Computed values

crystal, symmetry, system, functional, remark, result
zinc-blende gallium monophosphide, F-43m, "Au substituting for Ga (Au_Ga), charge -1, spin 1/2, about Cs symmetry, nucleus: P with 3 Ga at 2.33 to 2.35 Å and 1 Au at 2.42 Å, with the most spin", HSE06, the isotropic part lacks core polarization, weakest principal phosphorus-31 hyperfine coupling 175 MHz; intermediate-magnitude principal value of the ³¹P hyperfine tensor 176 MHz; largest-magnitude eigenvalue of A(³¹P) 485 MHz
"Ir(111) surface, no adsorbates or surface termination groups", -, "reaction Ti(NMe2)4 → Ti(NMe2)3* + NMe2* (dissociative adsorption), A = 1.02 nm² per surface cell", r2SCAN+rVV10, this method missed its lab check on barriers; crowded by its periodic images; the saddle may be that of another motion, activation barrier relative to the adsorbed state 0.77 eV; ETS relative to separated reactants -2.88 eV; backward reaction barrier 0.58 eV; max(Ej − Ei) over all states i and later states j of the reaction path 0.77 eV
monoclinic gallium sesquioxide, -, "Re substituting for Ga (Re_Ga), Ga site in a shell of 6 O, mean radius 2.00 Å, charge states +3 and +2 with net moments of 1 μB and 2 μB respectively", HISS, such values missed their lab check, "relaxation energy in charge state +3, from the equilibrium geometry of charge state +2 1.09 eV; HR factor, q = +3, starting at the q = +2 geometry 26; effective phonon energy ħΩ in charge state +3, along the +3/+2 configuration coordinate 36 meV; relaxation energy in charge state +2, from the equilibrium geometry of charge state +3 1.14 eV; HR factor, q = +2, starting at the q = +3 geometry 27; effective phonon energy ħΩ in charge state +2, along the +3/+2 configuration coordinate 36 meV"
amorphous ternary oxide containing gallium and zinc in a mole ratio of 1 to 1, -, "Zn atom (bonded to 4 O; to 3 O without the defect; 3.67 Å from the defect) at an O vacancy (charge 0; the missing O was bonded to 2 Ga and 1 Zn; nearest metals Ga at 1.5 Å, Ga at 1.7 Å, Ga at 3.5 Å, Ga at 3.6 Å and Zn at 3.6 Å)", r2SCAN, such values missed their lab check; a learned potential made the glass; includes a lasting rearrangement of the glass, ⁶⁷Zn quadrupolar coupling constant C_Q -24.8 MHz; η (EFG) 0.78
gaseous molybdenum hexafluoride (MoF6), -, "Mo atom (bonded to 6 F), free molecule", all-electron r2SCAN ΔSCF on r2SCAN+rVV10 geometries, "its lab check passed, but lacked some of these elements; less sure for a transition metal in a compound", core-level Mo 3d5/2 binding-energy shift relative to Mo bonded to 6 C in gaseous hexacarbonylmolybdenum 8.56 eV
baddeleyite-type hafnium(IV) oxide, -, "Sr substituting for Hf paired with Nb substituting for Hf (Sr_Hf–Nb_Hf), charge -2, spin 1/2, about C1 symmetry, nucleus: Hf with 7 O at 2.07 to 2.26 Å, 3.43 Å from the atom with the most spin", HSE06, hardly checked against measurements for such a metal; the isotropic part lacks core polarization, ¹⁷⁷Hf principal hyperfine coupling constant (smallest in magnitude) 5.17 MHz; principal component of A(¹⁷⁷Hf) with the second-largest magnitude 5.39 MHz; ¹⁷⁷Hf HFC principal value Aii (greatest in magnitude) 5.80 MHz
adsorbate-free Mo (110) facet, -, "C atom (bonded to 2 H, C and Si) of intact adsorbed Si(nPr)(OMe)3, surface coverage 0.65 nm⁻²", r2SCAN ΔSCF on r2SCAN+rVV10 geometries, "not checked against measurements; at best metastable, as a reacted form is lower; the hole is probably overscreened in this small cell; a charge-transfer final state, so the main line may lie higher", "core-level C 1s binding-energy shift (relative to C bonded to 2 H, C and Si in gaseous Si(nPr)(OMe)3, after adding the adsorbate-free surface's work function) 0.83 eV; final-state (screening) part of the C 1s shift (relative to C bonded to 2 H, C and Si in gaseous Si(nPr)(OMe)3, after adding the adsorbate-free surface's work function) -1.49 eV"
"hydroxylated monoclinic ZrO2(-111), with 4.5 bridging OH per nm²", -, "surface O atom (bonded to Zr, and to Hf of the adsorbate; 0.6 Å above the adsorbate-free surface's top heavy atom) beside the adsorbed product of the step O-H* + O-Hf(NMe2)3* → (O)2Hf(NMe2)2* + HNMe2 (earlier: Hf(NMe2)4 binds at O-H and loses NMe2 as HNMe2), coverage 0.75 per nm²", HSE06 ΔSCF on r2SCAN+rVV10 geometries, "its lab check passed, but had no case like this; the product may have lower forms", BE(O 1s) relative to E_vac of the surface prior to adsorption (single-line experimental calibration) 533.52 eV; O 1s binding energy shift relative to the substrate peak -1.11 eV
a-InGaZnO (In:Ga:Zn = 2:1:2), -, "O atom (bonded to 1 Ga and 2 Zn; 3.06 Å from the defect) at interstitial H (charge -1; as a hydroxyl; nearest metals Ga at 2.3 Å, Zn at 2.4 Å, In at 2.9 Å, Zn at 3.1 Å and In at 3.3 Å)", r2SCAN, "not checked against measurements; a learned potential made the glass; the structure isn't a minimum in HSE06; metals trap two of the electrons, and in HSE06 such forms are almost never as stable as charge +1; includes a lasting rearrangement of the glass; without the cell's charged background, about 0.2 eV higher per unit of positive charge; with the core hole its sign may differ", "initial-state contribution to the O 1s binding energy shift from the average over O atoms in the defect-free film -0.03 eV; ΔEB(O 1s, initial state) with respect to the same site in the defect-free cell -0.08 eV"
additional yttrium atom in an amorphous Si-rich SiN:H matrix with 13 atomic percent hydrogen, -, "charge state +1, EF at midgap, averaged over the lowest-energy site of each cell", r2SCAN, not checked against measurements; the glass is a bond-switching model, solution energy referenced to bulk Y -1.31 eV; solution energy relative to a free Y atom -5.42 eV
a-InGaZnO (In:Ga:Zn = 1:4:1), -, "Ga atom (bonded to 4 O at 1.79 to 1.88 Å), pristine structure from quench run 4", r2SCAN, such values missed their lab check; a learned potential made the glass, ⁷¹Ga C_Q -19.5 MHz; η (EFG) 0.47
hydroxylated (1-102)-oriented α-Al2O3 slab with 4.1 singly coordinated and 4.1 bridging OH groups per nm², -, "C atom (in C5H7O2; bonded to H and 2 C) of reacted acetylacetone (enol) (split into C5H7O2 (on Al) and H (on O)), surface coverage 0.82 nm⁻²", PBEsol ΔSCF on r2SCAN+rVV10 geometries, other products may be lower, BE(C 1s) relative to E_vac of the surface prior to adsorption (single-line experimental calibration) 289.58 eV
cleavage of Si3H8* into SiH3SiHSiH3* + H* on a δ-Ni2Si(100) slab (cell axes b < a < c) terminated by Ni and pre-covered by 13.4 Si per nm², -, in-plane cell area 1.05 nm², RPBE//rev-vdW-DF2, "the reactant is unbound in this method, so this means little", activation energy from the adsorbed reactant 0.50 eV
Ni(111) (clean surface), -, "ordered monolayer of the phosphonic acid C12H27O3P (R-PO(OH)2 → RPO3* + H2, R = dodecyl), surface density 3.21 molecules per nm², 1 in each cell", optB88-vdW on rev-vdW-DF2 geometries, not checked against measurements; uncertain by about 0.2 μB, adsorption-induced change in the spin magnetic moment of the ferromagnetic slab 0.4 μB per molecule
"aqueous cleavage of the Si-Si bond of Si(OH)2-Si on an edge of a ten-atom cage cut from silicon and capped with H, as on a (100) face (a cluster model of silicon) by acid hydrolysis with H3O⁺", -, "reactants plus 3 explicit H2O, etchant conc. 1 M, direct non-adduct route", ωB97M-V/SMD//B3LYP-D4, "this method missed its lab check; probably too high, as the hydronium must stay beside the bond", "E_elec(RC) rel. to isolated reactants -41.9 kJ mol⁻¹; electronic energy of the first transition state relative to the separated reactants (Si-O forms, Si-Si breaks and H transfer) 45.4 kJ/mol; relative electronic energy of the bond-cleaved intermediate with a new group on the central atom (separated reactants as zero) 39.9 kJ mol⁻¹; relative electronic energy of TS2 (2 H transfers, separated reactants as zero) 48.5 kJ mol⁻¹; electronic energy of the post-reaction complex with respect to the separated reactants -114.5 kJ mol⁻¹"
a-InGaZnO (In:Ga:Zn = 1:2:1), -, "Ga atom (bonded to 4 O; to 5 O without the defect; 2.52 Å from the defect) at an O vacancy (charge +2; the missing O was bonded to 2 In, 1 Ga and 1 Zn; nearest metals In at 2.3 Å, In at 2.5 Å, Ga at 2.5 Å, Zn at 2.5 Å and In at 3.3 Å)", r2SCAN, "not checked against measurements; a learned potential made the glass; without the cell's charged background, about 0.2 eV higher per unit of positive charge; with the core hole its sign may differ", "initial-state contribution to the Ga 1s binding energy shift from the average over Ga atoms in the defect-free film 0.08 eV; ΔEB(Ga 1s, initial state) with respect to the same site in the defect-free cell 0.26 eV"